Computed values

| crystal | symmetry | case | theory | remark | result |
|---|---|---|---|---|---|
| amorphous InGaZnO4 (cooled at 3 K/ps) | - | Ga atom (bonded to 5 O; 2.93 Å from the defect) at an O vacancy holding one H (charge -1; as H on metal; the missing O was bonded to 2 Ga and 1 Zn; nearest metals Ga at 1.6 Å, Zn at 1.7 Å, Ga at 2.1 Å, Ga at 3.1 Å and Zn at 3.5 Å) | LAK on r2SCAN geometries | such values missed their lab check; a learned potential made the glass; it may ionize in a larger cell; metals trap two of the electrons, and in HSE06 such forms are almost never as stable as charge +1 | nuclear quadrupole coupling constant C_Q of ⁷¹Ga -19.1 MHz |
| gas-phase formation of SiCl₃NHNH₂ and HCl from SiCl₄ and N₂H₄ by protonolysis | - | - | PW6B95-D3(BJ)//ωB97X-D3(BJ) | - | heat of reaction ΔH at 298 K 13.0 kJ/mol |
| one He atom on free-standing monolayer h-BN with a triangular nine-atom hole (six B and three N) whose 9 rim atoms each carry one H | - | - | RPBE-D3(0) on r2SCAN+rVV10 geometries | r2SCAN+rVV10 missed its lab check on the few such cases measured; partly strain, at r2SCAN+rVV10's lattice constant; only a gas that has settled in a well meets a barrier | permeation transition-state energy relative to the gas phase -0.040 eV |
| AlH2(N(CH3)2) adsorbed on Al-terminated θ-CuAl2(001) | - | - | rev-vdW-DF2 | some starts fell apart, so it may be short-lived | ΔZPE_ads 0.05 eV; ΔΦ_ads at an area of 1.46 nm² per adsorbate -0.22 eV; maximum harmonic vibrational wavenumber of the adsorbate 3000 cm^-1 |
| rutile GeO2 | P42/mnm | Zn on Ge's site | DD-RSH-CAM | - | d_min(Zn–O), q = 0 1.93 Å; Zn displacement from the ideal lattice site, charge state 0 0.13 Å; d_min(Zn–O), q = -1 1.96 Å; Zn displacement from the ideal lattice site, charge state -1 0.00 Å; d_min(Zn–O), q = -2 2.02 Å; Zn displacement from the ideal lattice site, charge state -2 0.00 Å |
| Pt adsorbed on a freestanding phosphorene monolayer | - | - | HSE | a hybrid suits the metal reservoir poorly; not checked against measurements | ΔHf(q = 0) vs fcc Pt 0.54 eV |
| C | Fd-3m | As on C's site next to a vacancy of C, in its lowest form at each charge | HSE | - | relaxation volume in charge state 0 5.0 Å³; min. slope of formation energy vs. (001) biaxial tensile strain across orientational variants of the defect, charge 0 -298 meV/%; (dE_f/dε_∥)_max over orientations, (001) biaxial strain, tension positive, q = 0 -238 meV/%; minimum ∂E_form/∂ε over orientations, uniaxial tension along [110] with lateral relaxation, charge state 0 -320 meV/%; strain derivative of the defect formation energy for uniaxial stress along [110] (tensile strain positive), charge state 0, maximum over defect orientations 39 meV/% |
| gas-phase CuCl⁺ production via e⁻ + CuCl(CO) → CuCl⁺ + CO + 2e⁻ | - | - | B2GP-PLYP-D3(BJ)//ωB97X-D3(BJ) | not checked against measurements | 0 K thermochemical threshold energy 12.04 eV |
| Si segregant at the O-terminated Mo(110)/SiO₂(0001) coincidence interface (SiO₂ as α-quartz) | - | one solute atom per 1.19 nm², with SiO₂ strained -0.9% and -4.3% to fit a 17:6 surface-cell match at 4.7° rotation | RPBE | not checked against measurements; an idealized interface, with no sites tried inside the SiO2; the partner has distorted | solute segregation energy to the lowest-energy site from a substitutional site in bulk Mo (negative if bound) -0.71 eV |
| wurtzite zinc oxide | - | substitutional Bi impurity at the Zn site, ground-state structure at each charge state q | r²SCAN | not checked against measurements | V_rel (q = +1, EF = VBM) 15.2 Å³; relaxation volume of the defect with charge +1, electron chemical potential at the CBM 16.9 Å³; strain derivative of the defect formation energy, dE_f/dε, for biaxial tension in the (001) plane, q = +1, EF at the VBM -153 meV/%; formation energy change per unit tensile strain under [100] uniaxial stress, q = +1, EF at the valence band maximum -40 meV/% |
| orthorhombic ScSi (scandium monosilicide) | No. 63 | substitutional Si (Si_Sc) in the off-centre configuration | r2SCAN + defect scattering theory | not checked against measurements | average residual resistivity per at.% over crystal directions, dilute limit 40.7 μΩ cm per at.%; specific residual resistivity along the a axis (dilute limit) 63.5 μΩ cm per at.%; dilute-limit defect resistivity per at.% for current along b 46.4 μΩ cm per at.%; specific residual resistivity along the c axis (dilute limit) 12.1 μΩ cm per at.% |
| the reaction Co(CH2CHCH2)* → Co* + CH2CHCH2* on Al/Co-terminated CoAl(110) | - | - | optB88-vdW//rev-vdW-DF2 | the same calculation in rev-vdW-DF2 missed its lab check; the program warned about an electronic state; the saddle has no imaginary mode on a rigid slab | forward barrier Ea,fwd, referenced to the adsorbed reactant 0.74 eV |
| the reaction N2H4* → 2 NH2* on Ru(0001) precovered with 0.6 cymene per nm² | - | 1.59 nm² cell, cymene: p-cymene | optB88-vdW//rev-vdW-DF2 | not checked against measurements | reaction energy with each species adsorbed separately -1.82 eV |
| a 2-atom Mo cluster on β-Si3N4(10-10) with 4.5 NH2 and 4.5 NH per nm² | - | lowest form found, unreacted with the surface | HSE06+D3(BJ)//r2SCAN+rVV10 | the same calculation in r2SCAN+rVV10 missed its lab check; may include a change of the surface itself | binding energy per atom relative to free atoms (positive = bound) 2.27 eV |
| chlorine substituting for oxygen in amorphous indium gallium zinc oxide (In:Ga:Zn = 2:3:1) | - | 4-fold O site, pre-defect distances 1.87/2.04 Å to Ga and 2.26/2.41 Å to In | r²SCAN | a learned potential made the glass; not checked against measurements; one site in one model; may include the glass's own relaxation; in a larger cell the conduction band may take its electrons | (1+/1-) defect level below the bottom of the conduction band -1.00 eV |
| the gas-phase reaction In(hfac) + H2O → In(OH) + Hhfac | - | hfac: hexafluoroacetylacetonato | ωB97M-V//PBE0-D3(BJ) | not checked against measurements | heat of reaction at 298 K (ΔH, negative if exothermic) 95.3 kJ/mol; Gibbs energy change on reaction at 298 K and 1 bar 89 kJ/mol; Gibbs energy change on reaction at 500 K and 1 bar 83 kJ/mol; Gibbs energy change on reaction at 700 K and 1 bar 77 kJ/mol |
| amorphous phase of In-Ga-Zn-O with 10:1:1 cation stoichiometry | - | In atom (bonded to 6 O; 3.54 Å from the defect) at an O vacancy holding one H (charge -1; as H on metal; the missing O was bonded to 4 In; nearest metals In at 2.2 Å, In at 2.2 Å, In at 2.2 Å, In at 2.3 Å and In at 3.6 Å) | r²SCAN | not checked against measurements; a learned potential made the glass; it may ionize in a larger cell; metals trap two of the electrons, and in HSE06 such forms are almost never as stable as charge +1; without the cell's charged background, about 0.2 eV higher per unit of positive charge; with the core hole its sign may differ | initial-state In 1s core-level binding energy shift relative to the In average in the defect-free film -0.50 eV; change in the atom's initial-state In 1s binding energy on introducing the defect 0.04 eV |
| otherwise H-covered 4H-SiC(0001) with bilayer steps | - | reaction F* + H* → HF(g) (recombinative desorption) at two neighbouring atoms of a step's edge (C-F and C-H), 2.62 nm² cell | r2SCAN+rVV10 | this method missed its lab check on barriers; a higher saddle may lie on the way; a spin crossing wasn't calculated; other bonds change too; the surface rearranged as it relaxed | activation barrier 3.17 eV |
| AlH₂(CH₂CHCH₂)* fragmentation step giving AlH₂* + CH₂CHCH₂* on a RhAl(110) slab with an Al/Rh mixed termination | - | - | rev-vdW-DF2 | this method puts whole depositions too far uphill | reaction energy with each species adsorbed separately -0.17 eV |
| baddeleyite (zirconia) | - | substitutional Ru impurity at the Zr site, ground-state structure at each charge state q | r²SCAN | not checked against measurements | relaxation volume in charge state 0 -2.1 Å³ |
| polar Pca2₁ HfO₂ containing Fe on 6.25% of cation sites together with compensating O-site vacancies on 1.56% of O sites | - | unstressed, one Hf₃₀Fe₂O₆₃ SQS, uniform polarization inversion, polar → tetragonal → reversed polar | r²SCAN | the same calculation in r2SCAN+rVV10 missed its lab check; the tetragonal structure is distorted; real films switch at far lower fields | ideal coercive field from the steepest point of the switching energy profile, forward 16.0 MV/cm; homogeneous-switching coercive field from the path's steepest slope, backward 14.8 MV/cm |
| CH₂OH(ads) → HCHO(ads) + H(ads) on Al-terminated Al₃Ta(110) | - | - | rev-vdW-DF2 | - | length of the breaking O-H bond in the transition state 1.33 Å; abs(ν_imag) at the TS, rigid slab 1256 cm^-1; Q_ads^TS (Bader, net) -1.39 e; ZPE correction to the forward barrier -0.17 eV |
| diamond cubic silicon | No. 227 | C-N pair (C_Si–N_Si), charge 0, spin 1/2, about C3v symmetry, nucleus: Si with 4 Si at 2.35 to 2.38 Å, 3.38 Å from the atom with the most spin, mean of 3 alike | r2SCAN on HSE06 geometries | sensitive to the k-mesh | spin density integrated over the atom's Voronoi cell 0.047 electrons |
| oxygen vacancy in amorphous In–Ga–Zn–O (In:Ga:Zn = 1:1:2) | - | 162-atom cell, configuration 6, Fermi energy at the conduction band edge, ½O₂ reference | DD-PBE0 | a learned potential made the glass; not checked against measurements | minimum formation energy among the sites for charge +2 3.62 eV; minimum formation energy among the sites for charge 0 2.71 eV |